Relaxed structures from a DFT study of an O vacancy near the interface of amorphous ZrO2 on amorphous Al2O3

They can include metastable forms and reference structures, such as a clean host or a free molecule. Learned potentials proposed many of the starting structures, and made any amorphous part.

A reaction's end (Al52H2O157Zr40, charge +2), relaxed in r2SCAN:
251
Lattice="11 0 0 0 11 0 0 0 23.5601" pbc="T T T"
O 0.672 4.497 0.138
Al 3.272 7.12 0.091
Zr 10.99 6.547 0.156
Zr 4.592 2.228 0.411
Zr 1.079 9.457 0.364
O 9.576 3.082 0.522
O 7.016 7.221 0.525
O 2.291 0.132 0.573
O 3.708 5.397 0.565
Zr 8.098 1.771 0.801
O 10.045 8.272 1.036
Zr 7.996 8.884 1.051
Zr 4.453 9.968 1.066
O 1.58 7.555 1.332
O 4.334 7.755 1.449
O 8.559 10.909 1.417
O 7.428 4.967 1.574
O 0.827 1.917 1.657
O 6.281 9.789 1.777
Zr 5.359 5.766 1.859
O 4.311 1.043 1.991
O 4.991 3.64 2.002
Zr 0.001 3.773 2.136
O 10.201 5.838 2.111
O 0.72 9.845 2.37
O 6.958 1.587 2.596
Zr 2.079 0.58 2.753
O 3.314 9.835 2.777
Zr 10.673 8.059 3.012
O 1.631 4.266 3.07
O 8.5 8.919 3.11
Zr 3.006 7.895 3.315
Zr 8.329 5.341 3.35
O 3.965 6.112 3.395
O 6.665 6.681 3.385
Zr 7.463 10.76 3.435
Zr 5.205 2.347 3.57
O 9.519 3.595 3.571
O 1.27 7.063 3.954
O 3.345 1.532 4.143
O 9.105 0.735 4.176
O 6.986 3.907 4.189
O 9.431 6.961 4.381
O 1.002 0.774 4.463
O 6.066 9.56 4.46
Zr 2.697 4.92 4.575
O 4.45 3.868 4.69
Zr 7.494 7.931 4.861
O 10.935 8.974 4.923
Zr 8.406 2.499 5.011
O 6.533 1.443 5.199
O 3.491 8.267 5.314
Zr 10.451 10.831 5.492
O 8.5 9.688 5.641
O 1.861 3.382 5.708
O 7.587 5.979 5.697
Zr 5.921 4.712 5.921
Zr 2.388 1.397 5.967
Zr 10.96 7.156 6.004
O 1.649 5.891 6.132
Zr 4.863 9.494 6.153
O 10.065 1.962 6.269
O 10.246 5.179 6.303
O 4.199 0.45 6.419
O 4.232 5.825 6.454
O 7.721 3.488 6.7
O 6.564 8.323 6.672
O 1.376 10.823 6.738
O 4.956 3.272 7.173
Zr 0.777 4.16 7.238
Zr 5.92 1.484 7.436
Zr 2.98 6.986 7.444
O 1.157 8.12 7.381
Zr 8.541 5.286 7.533
O 9.436 7.374 7.648
Zr 7.937 9.664 7.584
O 10.035 10.439 7.551
O 7.912 0.8 7.724
O 5.941 10.385 7.931
O 1.503 2.285 7.959
O 6.479 5.403 7.964
O 3.833 8.77 7.966
Zr 9.706 1.586 8.257
O 10.044 3.756 8.436
Zr 0.873 9.887 8.431
O 1.47 5.657 8.572
Zr 5.154 4.311 8.945
O 4.328 1.185 9.084
O 6.383 2.626 9.199
O 3.943 6.262 9.443
O 3.237 3.732 9.545
O 8.618 9.298 9.531
Zr 4.431 10.109 9.476
O 0.038 0.611 9.579
O 8.703 5.665 9.568
O 2.381 10.674 9.555
Zr 2.294 1.794 9.797
Zr 9.65 7.446 9.911
O 9.064 2.143 10.134
O 0.526 8.486 10.139
O 5.905 8.537 10.144
Zr 2.133 5.254 10.384
O 0.975 3.604 10.624
Zr 9.616 4.051 10.609
O 5.85 10.919 10.846
Zr 5.606 1.9 10.943
O 5.486 4.171 11.027
O 10.784 5.976 11.111
Zr 4.691 7.276 11.061
O 3.521 8.971 11.12
Zr 7.427 9.633 11.189
Zr 10.23 0.893 11.486
O 3.692 1.779 11.49
O 8.607 7.826 11.601
O 1.319 1.393 11.784
H 3.663 4.077 11.819
O 8.268 0.357 11.919
O 2.897 6.5 11.94
Zr 1.544 8.902 11.905
O 8.223 4.401 12.037
O 6.271 6.544 12.176
O 10.245 2.81 12.276
Al 6.538 4.772 12.251
O 10.954 10.08 12.333
Al 0.956 3.16 12.395
H 3.158 4.228 12.35
O 6.446 2.141 12.828
Al 2.763 1.22 12.929
Al 10.781 6.195 12.897
Al 7.646 7.318 13.106
O 7.063 9.069 13.128
O 0.871 4.805 13.204
O 0.957 7.493 13.25
O 2.107 10.46 13.439
Al 8.092 1.372 13.469
O 2.184 2.806 13.657
O 9.123 6.2 13.654
O 4.252 0.611 13.784
O 9.834 0.795 13.812
Al 2.656 6.626 13.805
O 6.606 4.614 14.013
O 3.494 8.222 14.054
Al 0.283 10.705 14.124
Al 8.377 4.547 14.202
Al 5.607 1.567 14.31
O 8.617 2.823 14.434
O 4.348 5.872 14.436
Al 3.61 10.027 14.469
O 7.005 0.487 14.638
O 6.79 7.263 14.849
Al 6.857 9.72 14.776
Al 1.526 4.071 14.898
Al 10.189 2.129 15.104
Al 4.908 7.543 15.083
O 0.801 1.168 15.169
Al 5.344 4.637 15.241
O 1.976 5.816 15.287
O 5.195 9.443 15.31
O 10.755 9.633 15.403
O 5.166 2.83 15.487
O 10.795 3.855 15.455
O 8.174 9.18 15.815
O 8.388 5.193 15.966
O 3.061 10.799 15.972
Al 8.15 7.325 16.092
O 2.358 3.181 16.222
Al 2.153 1.328 16.273
O 9.925 7.079 16.37
O 9.541 1.212 16.474
Al 10.192 5.191 16.621
Al 9.261 10.409 16.559
O 4.313 7.305 16.742
Al 0.01 8.448 16.693
O 5.772 4.875 17.011
Al 2.217 6.248 17.023
Al 5.437 2.443 17.282
O 1.591 7.924 17.345
Al 4.26 10.366 17.269
O 5.253 0.766 17.437
O 7.184 2.85 17.487
Al 7.571 4.648 17.484
O 0.661 5.511 17.546
Al 8.42 1.64 17.735
O 7.294 7.144 17.651
O 10.296 9.688 17.82
O 7.955 10.954 17.803
Al 5.549 7.612 17.948
O 2.439 1.525 17.977
Al 2.492 3.377 18.009
O 9.523 4.362 18.104
O 3.135 5.188 18.115
O 5.468 9.342 18.16
O 2.897 10.073 18.433
O 4.353 3.164 18.578
Al 4.853 4.975 18.635
Al 2.063 8.648 18.902
Al 6.829 10.211 18.892
O 1.097 3.542 19.14
Al 0.075 5.042 19.224
O 7.527 5.091 19.224
O 9.04 2.038 19.304
O 5.264 6.591 19.335
Al 7.932 6.931 19.444
Al 10.624 10.373 19.426
Al 2.597 0.501 19.502
O 9.668 6.821 19.649
O 7.586 8.81 19.683
O 0.774 0.634 19.766
Al 8.738 3.817 19.76
O 0.605 8.974 19.848
O 1.052 6.223 20.193
O 2.986 7.906 20.177
O 6.622 0.401 20.268
Al 0.907 2.317 20.401
O 2.667 2.006 20.498
O 5.27 4.432 20.453
Al 3.905 3.211 20.601
Al 10.929 7.535 20.602
O 9.366 10.763 20.565
Al 8.184 1.259 20.707
O 10.184 4.203 20.732
O 3.67 10.624 20.79
O 7.761 3.025 21.048
Al 2.624 6.301 21.019
Al 5.649 6.073 21.177
O 7.212 6.927 21.184
O 2.914 4.524 21.363
Al 7.184 8.672 21.397
Al 3.902 8.861 21.398
Al 5.212 0.263 21.453
O 4.995 2.213 21.612
O 5.601 9.346 21.694
Al 6.313 3.451 21.848
O 4.267 6.946 21.947
O 0.377 2.4 22.111
O 0.009 8.056 22.303
Al 9.465 10.605 22.316
O 8.399 0.99 22.484
Al 10.278 3.839 22.547
O 6.3 5.056 22.606
O 8.337 9.266 22.593
O 1.908 6.356 22.692
O 9.359 5.492 22.935
Al 2.441 4.537 23.131
O 3.065 8.905 23.069
O 0.009 10.943 23.061
O 5.068 0.326 23.237
O 2.709 2.763 23.446
Al 1.222 1.513 23.48
O 6.537 2.689 23.508
Al 7.688 5.699 23.49

A reaction's end (Al52H2O157Zr40, charge +2), relaxed in r2SCAN:
251
Lattice="11 0 0 0 11 0 0 0 23.5601" pbc="T T T"
O 0.683 4.503 0.138
Al 3.273 7.129 0.06
Zr 10.997 6.547 0.166
Zr 1.084 9.454 0.341
Zr 4.604 2.258 0.416
O 9.581 3.097 0.521
O 3.718 5.402 0.538
O 2.293 0.131 0.571
O 7.026 7.211 0.559
Zr 8.102 1.778 0.805
O 10.047 8.286 1.025
Zr 7.978 8.905 1.027
Zr 4.445 9.991 1.049
O 1.652 7.551 1.287
O 4.335 7.77 1.418
O 8.565 10.919 1.422
O 0.825 1.926 1.649
O 7.42 4.956 1.591
O 6.273 9.81 1.758
Zr 5.351 5.784 1.852
O 4.297 1.059 1.985
O 4.981 3.656 2.013
Zr 10.972 3.779 2.137
O 10.186 5.85 2.104
O 0.734 9.82 2.362
O 6.935 1.59 2.576
Zr 2.057 0.579 2.749
O 3.322 9.842 2.778
O 1.625 4.297 3.007
Zr 10.6 8.098 3.018
O 8.454 8.918 3.098
Zr 2.935 7.897 3.207
Zr 8.285 5.333 3.38
O 3.923 6.14 3.374
O 6.615 6.683 3.378
Zr 7.434 10.771 3.443
Zr 5.181 2.337 3.57
O 9.485 3.601 3.576
O 1.213 7.127 3.883
O 3.304 1.532 4.129
O 9.082 0.763 4.156
O 6.937 3.905 4.21
O 0.955 0.778 4.444
O 9.365 6.965 4.378
O 5.991 9.56 4.435
Zr 2.671 4.916 4.537
O 4.393 3.834 4.703
Zr 7.418 7.935 4.849
O 10.837 8.995 4.925
Zr 8.349 2.501 5.016
O 6.504 1.418 5.158
O 3.398 8.291 5.359
Zr 10.4 10.863 5.49
O 1.761 3.392 5.638
O 8.411 9.74 5.607
O 7.521 5.975 5.683
Zr 2.335 1.427 5.956
Zr 5.834 4.708 5.953
O 1.537 5.916 6.017
Zr 10.83 7.158 5.996
Zr 4.829 9.565 6.141
O 10.011 1.97 6.288
O 10.168 5.162 6.287
O 4.146 5.84 6.347
O 4.15 0.499 6.403
O 7.668 3.466 6.726
O 6.497 8.344 6.651
O 1.31 10.869 6.732
Zr 2.907 7.164 7.139
Zr 0.741 4.174 7.193
O 4.9 3.326 7.251
O 1.054 8.17 7.318
Zr 5.817 1.523 7.519
Zr 8.466 5.263 7.516
O 9.368 7.345 7.615
Zr 7.851 9.717 7.559
O 9.946 10.475 7.559
O 7.82 0.833 7.757
O 1.56 2.342 7.933
O 6.406 5.426 7.934
O 5.864 10.385 7.911
O 3.784 8.786 7.982
Zr 9.608 1.627 8.277
O 10.031 3.77 8.439
Zr 0.783 9.931 8.42
O 1.562 5.676 8.453
O 4.239 1.146 9.065
Zr 5.167 4.375 9.087
O 6.323 2.62 9.254
O 8.587 5.635 9.549
O 8.466 9.261 9.486
Zr 4.38 10.086 9.532
O 10.997 0.699 9.565
O 3.277 3.711 9.628
O 2.283 10.628 9.628
Zr 2.284 1.818 9.796
O 4.102 6.167 9.795
Zr 9.53 7.448 9.859
O 0.334 8.565 10.026
O 9.021 2.196 10.184
Zr 2.159 5.346 10.261
O 5.773 8.502 10.339
O 0.964 3.698 10.584
Zr 9.602 4.108 10.61
O 5.917 10.962 10.722
Zr 5.587 1.915 11.031
O 10.644 6.037 11.051
O 5.521 4.069 11.151
Zr 7.386 9.635 11.2
O 3.543 9.213 11.286
Zr 4.519 7.369 11.4
Zr 10.219 0.983 11.515
O 3.675 1.716 11.499
O 2.361 7 11.516
O 8.552 7.805 11.592
Zr 1.5 8.988 11.712
O 1.301 1.478 11.809
O 8.28 0.346 11.958
O 8.241 4.44 12.103
O 10.288 2.933 12.321
Al 0.996 3.312 12.349
Al 6.542 4.765 12.325
O 6.201 6.512 12.329
O 10.93 10.159 12.28
H 3.55 5.556 12.787
Al 10.66 6.343 12.81
O 6.454 2.052 12.911
Al 2.727 1.273 12.953
O 0.95 5.059 13.096
Al 7.622 7.316 13.119
O 7.066 9.06 13.135
O 0.765 7.671 13.243
O 2.108 10.4 13.431
Al 8.097 1.303 13.538
Al 2.259 6.594 13.503
O 2.257 2.983 13.567
O 9.088 6.239 13.684
O 4.206 0.641 13.826
O 9.864 0.797 13.827
O 3.582 7.952 13.843
H 4.213 5.473 13.911
O 6.676 4.493 14.07
Al 0.308 10.671 14.072
Al 8.454 4.506 14.172
Al 5.629 1.468 14.378
Al 3.611 9.985 14.411
O 8.648 2.778 14.475
O 7.014 0.389 14.707
O 4.582 5.64 14.831
Al 6.861 9.604 14.807
Al 1.631 4.123 14.888
O 6.802 7.297 14.892
O 0.922 1.188 15.044
Al 10.269 2.135 15.062
Al 4.886 7.456 15.084
O 2.078 5.864 15.196
O 5.146 9.344 15.192
O 10.869 3.893 15.352
O 10.782 9.668 15.416
Al 5.628 4.402 15.452
O 5.306 2.648 15.681
O 8.209 9.165 15.859
O 8.445 5.162 15.975
O 3.14 10.774 15.974
Al 8.194 7.308 16.101
Al 2.21 1.315 16.237
O 2.418 3.162 16.184
O 9.974 7.074 16.362
O 9.707 1.234 16.498
Al 10.277 5.21 16.575
Al 9.313 10.421 16.562
Al 0.048 8.452 16.685
O 4.245 7.269 16.75
Al 2.385 6.288 16.949
O 5.914 4.84 17.141
O 1.625 7.923 17.332
Al 4.222 10.348 17.347
Al 5.576 2.31 17.476
O 0.784 5.494 17.461
O 7.3 2.835 17.598
Al 7.707 4.669 17.567
O 7.321 7.102 17.648
O 5.376 0.628 17.741
O 8.031 0.019 17.794
Al 8.602 1.675 17.773
O 10.335 9.677 17.826
O 2.541 1.507 17.941
Al 5.557 7.549 17.925
Al 2.57 3.366 17.971
O 9.62 4.4 18.103
O 3.223 5.14 18.066
O 5.462 9.268 18.06
O 2.864 10.069 18.456
O 4.421 3.116 18.626
Al 4.914 4.932 18.679
Al 6.737 10.334 18.771
Al 2.059 8.623 18.909
O 1.163 3.521 19.088
Al 0.193 5.032 19.15
O 7.638 5.122 19.297
O 5.285 6.569 19.334
O 9.176 2.071 19.363
Al 7.948 7.005 19.445
Al 10.646 10.371 19.43
Al 2.603 0.512 19.512
O 7.516 8.898 19.602
O 0.784 0.66 19.726
O 9.671 6.941 19.652
Al 8.827 3.851 19.819
O 0.644 8.998 19.886
O 1.095 6.261 20.122
O 3.031 7.914 20.162
O 6.652 0.438 20.271
Al 0.903 2.336 20.387
O 2.667 2.013 20.505
O 5.306 4.434 20.472
Al 3.92 3.206 20.616
Al 10.955 7.55 20.609
O 9.393 10.764 20.573
Al 8.227 1.266 20.711
O 10.298 4.235 20.731
O 3.702 10.648 20.77
Al 2.656 6.312 20.998
O 7.82 3.041 21.065
Al 5.69 6.101 21.18
O 7.213 7.015 21.159
O 2.928 4.532 21.339
Al 7.188 8.764 21.325
Al 3.922 8.885 21.386
Al 5.238 0.291 21.455
O 5.022 2.229 21.616
O 5.607 9.388 21.713
Al 6.351 3.468 21.843
O 4.288 6.955 21.94
O 0.384 2.395 22.108
O 0.036 8.061 22.315
Al 9.476 10.611 22.322
O 8.414 0.998 22.491
Al 10.31 3.846 22.552
O 6.359 5.083 22.586
O 8.335 9.283 22.574
O 1.91 6.35 22.655
O 9.375 5.498 22.928
O 3.067 8.922 23.037
Al 2.446 4.544 23.113
O 0.019 10.948 23.061
O 5.072 0.358 23.239
O 2.719 2.77 23.429
Al 1.234 1.52 23.477
O 6.552 2.715 23.508
Al 7.715 5.697 23.524

A reaction's end (Al52H2O157Zr40, charge +2), relaxed in r2SCAN:
251
Lattice="11 0 0 0 11 0 0 0 23.5601" pbc="T T T"
O 0.697 4.517 0.101
Zr 0.005 6.546 0.17
Zr 1.107 9.476 0.289
Zr 4.599 2.246 0.416
O 2.313 0.143 0.509
O 9.593 3.092 0.505
O 3.823 5.374 0.499
O 6.941 7.192 0.516
Zr 8.091 1.798 0.781
O 9.875 8.176 0.999
Zr 7.917 8.871 1.019
Zr 4.405 10.002 1.04
O 1.364 7.644 1.441
O 4.296 7.747 1.443
O 8.501 10.917 1.381
O 0.834 1.918 1.621
O 7.443 4.952 1.559
O 6.215 9.782 1.778
Zr 5.397 5.745 1.884
O 4.289 1.037 1.986
O 4.992 3.636 2.029
Zr 10.986 3.771 2.125
O 10.189 5.755 2.08
O 0.591 9.964 2.248
O 6.938 1.614 2.567
Zr 2.022 0.591 2.74
O 3.205 9.817 2.717
Zr 10.65 8.179 2.909
O 1.663 4.274 2.982
O 8.467 8.965 3.088
Zr 8.361 5.35 3.334
Zr 2.987 7.871 3.277
O 3.957 6.095 3.381
O 6.688 6.681 3.362
Zr 7.417 10.777 3.373
Zr 5.184 2.321 3.586
O 9.535 3.583 3.599
O 1.214 7.063 3.938
O 3.297 1.554 4.126
O 9.028 0.696 4.246
O 7.002 3.936 4.195
O 9.451 6.99 4.315
O 0.973 0.747 4.471
Zr 2.717 4.84 4.526
O 6.08 9.609 4.475
O 4.458 3.843 4.72
O 10.987 9.054 4.813
Zr 7.5 7.947 4.857
Zr 8.374 2.51 5.035
O 6.477 1.502 5.189
O 3.464 8.28 5.238
Zr 10.406 10.825 5.526
O 1.744 3.354 5.62
O 7.591 6.015 5.712
O 8.568 9.545 5.726
Zr 0.118 7.162 5.759
Zr 5.942 4.709 5.94
Zr 2.357 1.399 5.968
O 1.712 5.845 6.065
Zr 4.832 9.461 6.149
O 10.077 1.985 6.282
O 4.189 0.425 6.372
O 10.252 5.396 6.424
O 4.272 5.849 6.449
O 6.491 8.296 6.64
O 7.769 3.54 6.709
O 1.372 10.829 6.782
O 4.955 3.248 7.178
Zr 0.744 4.152 7.205
O 1.065 8.064 7.335
Zr 5.845 1.398 7.442
Zr 2.967 6.921 7.452
O 7.852 0.763 7.628
Zr 8.509 5.365 7.581
O 10.009 10.437 7.586
Zr 7.925 9.522 7.653
O 1.633 2.353 7.929
O 9.033 7.547 7.903
O 6.454 5.379 7.985
O 3.731 8.754 7.953
O 5.89 10.316 7.979
Zr 9.593 1.59 8.24
O 10.044 3.763 8.422
Zr 0.823 9.846 8.424
O 1.545 5.586 8.524
O 4.177 1.066 9.049
Zr 5.142 4.261 8.953
O 6.276 2.501 9.216
O 3.943 6.209 9.4
O 0.056 0.714 9.526
Zr 4.373 10.029 9.508
O 8.644 5.631 9.623
O 3.264 3.671 9.702
O 8.61 9.498 9.661
O 2.274 10.537 9.743
Zr 2.229 1.717 9.797
Zr 9.532 7.491 9.962
O 8.987 2.163 10.106
O 0.415 8.495 10.1
O 5.899 8.51 10.158
Zr 2.151 5.189 10.38
O 0.916 3.602 10.621
Zr 9.614 4.064 10.604
O 5.721 10.906 10.912
Zr 5.527 1.896 11.005
O 5.584 4.2 10.994
Zr 4.73 7.155 11.043
O 10.741 6 11.078
O 3.483 8.77 11.114
Zr 7.35 9.684 11.244
Zr 10.16 0.887 11.446
O 3.611 1.744 11.486
O 8.519 7.876 11.638
O 1.242 1.379 11.804
Zr 1.493 9.011 11.791
O 8.197 0.419 11.946
O 3.101 6.137 12.009
O 8.289 4.445 12.124
O 6.285 6.538 12.224
O 10.178 2.766 12.252
Al 6.588 4.769 12.276
O 10.882 10.1 12.327
Al 0.881 3.151 12.386
O 6.421 2.187 12.846
Al 2.7 1.226 12.936
Al 10.784 6.235 12.858
H 4.466 3.968 12.962
O 1.078 7.483 13.057
O 0.747 4.783 13.198
Al 7.62 7.361 13.16
O 7.015 9.111 13.19
H 3.892 3.638 13.298
O 2.091 10.459 13.407
Al 8.077 1.417 13.495
O 2.149 2.85 13.606
O 9.144 6.294 13.683
O 4.218 0.654 13.793
O 9.792 0.796 13.84
Al 2.761 6.618 13.771
O 6.643 4.644 14.044
O 3.556 8.238 14.05
Al 0.252 10.724 14.103
Al 8.421 4.59 14.193
Al 5.58 1.606 14.328
O 8.621 2.856 14.457
O 4.388 5.922 14.541
Al 3.593 10.042 14.456
O 6.978 0.537 14.666
Al 6.844 9.774 14.83
Al 1.491 4.108 14.865
O 6.786 7.307 14.896
O 0.812 1.195 15.111
Al 10.187 2.151 15.101
Al 4.92 7.577 15.133
O 1.966 5.852 15.229
Al 5.38 4.655 15.263
O 5.176 9.507 15.396
O 10.769 9.65 15.398
O 5.182 2.85 15.533
O 10.788 3.874 15.473
O 8.182 9.22 15.834
O 8.408 5.232 15.977
O 3.042 10.816 15.956
Al 8.169 7.355 16.103
Al 2.148 1.35 16.244
O 2.347 3.205 16.177
O 9.939 7.114 16.39
O 9.591 1.243 16.494
Al 10.204 5.223 16.624
Al 9.279 10.444 16.564
Al 0.023 8.479 16.696
O 4.29 7.363 16.784
O 5.804 4.923 17.024
Al 2.24 6.282 16.98
Al 4.291 10.343 17.212
Al 5.46 2.43 17.305
O 1.603 7.95 17.332
O 5.267 0.754 17.461
O 7.201 2.88 17.521
Al 7.588 4.688 17.497
O 0.685 5.544 17.534
Al 8.461 1.685 17.74
O 7.314 7.17 17.662
O 7.972 0.006 17.794
O 10.312 9.717 17.82
O 2.431 1.556 17.944
Al 2.491 3.404 17.967
Al 5.565 7.628 17.963
O 9.545 4.394 18.11
O 3.145 5.202 18.067
O 5.484 9.351 18.177
O 2.926 10.094 18.408
O 4.35 3.176 18.553
Al 4.85 4.985 18.607
Al 2.086 8.675 18.882
Al 6.831 10.261 18.866
O 1.114 3.574 19.124
Al 0.098 5.076 19.218
O 7.564 5.135 19.243
O 9.095 2.063 19.308
O 5.264 6.592 19.326
Al 7.983 6.979 19.429
Al 10.64 10.393 19.427
Al 2.614 0.529 19.46
O 9.713 6.862 19.643
O 7.627 8.867 19.649
O 0.792 0.654 19.743
Al 8.763 3.845 19.76
O 0.635 9 19.847
O 1.07 6.238 20.225
O 2.999 7.927 20.168
O 6.64 0.437 20.256
Al 0.915 2.336 20.373
O 5.282 4.429 20.416
O 2.675 2.027 20.474
Al 3.909 3.23 20.581
Al 10.963 7.569 20.613
O 9.386 10.781 20.572
Al 8.211 1.278 20.692
O 10.206 4.233 20.726
O 3.681 10.661 20.769
O 7.776 3.034 21.025
Al 2.648 6.323 21.017
Al 5.719 6.071 21.108
O 7.243 6.984 21.145
Al 7.197 8.722 21.348
Al 3.925 8.913 21.345
Al 5.225 0.303 21.437
O 2.93 4.551 21.356
O 4.997 2.231 21.598
O 5.615 9.385 21.657
Al 6.324 3.457 21.816
O 4.343 6.955 21.887
O 0.388 2.412 22.087
O 0.064 8.089 22.32
Al 9.453 10.623 22.324
O 8.398 1.016 22.474
Al 10.3 3.859 22.531
O 6.369 5.067 22.529
O 8.316 9.29 22.582
O 1.992 6.409 22.745
O 9.372 5.512 22.923
O 3.12 8.897 23.041
O 0.009 10.955 23.04
Al 2.473 4.555 23.126
O 5.083 0.349 23.227
Al 1.239 1.531 23.446
O 2.724 2.781 23.435
O 6.533 2.72 23.492
Al 7.701 5.7 23.481
Al 3.494 7.096 23.518
